PBE0 gives ordered Ge0.2Sn0.8S1.4Se0.6 (P3m1) a calculated bandgap of 1.4 eV.
LDA predicts that vanadium zirconium platinum sulfide (VZrPt2S8) (P3m1) (at p = 0.5 GPa) has a calculated bandgap of 0.0 eV.
B3LYP gives sodium thallium zinc phosphide (NaTlZn2P2) (P-3m1) a calculated bandgap of 1.5 eV.
r2SCAN gives Ta2Si (I4/mcm) a calculated bandgap of 0.0 eV. As measured, it has a band gap of 0 eV (metallic, no gap).
HSE06+D3 predicts that epsilon-TeI4 (+2.4% (001) biaxial strain) (remark: doubtful: the step to a band edge, which was taken from another method's bands, may not hold here) has a calculated bandgap of 2.6 eV.
OFR2 gives MoRuAl (P-6m2) a calculated bandgap of 0.0 eV.
LDA gives NiAlCl6 (C2/m) (+4.5% biaxial strain in the (100) plane, other dimensions held) a calculated bandgap of 0.0 eV.
GFN1-xTB (tight binding) gives ordered NbWS3.5Se0.5 (P3m1) (shear strain of +5.4% between the [1-100] and [0001] directions) a calculated bandgap of 0.0 eV.
DD-PBE0 gives C18H8N4O2 (C2/m) a calculated bandgap of 3.7 eV.
HSE06+D3(BJ) predicts that ordered SnS1.5Se0.5 (P-1) (-3.6% (001) biaxial strain, out-of-plane dimension fixed) has a calculated bandgap of 1.2 eV.
LDA gives zirconium niobium tin sulfide (ZrNbSnS6) (P3m1) a calculated bandgap of 0.0 eV.
r2SCAN predicts that CuLuTe2 (R-3m) has a calculated bandgap of 0.5 eV.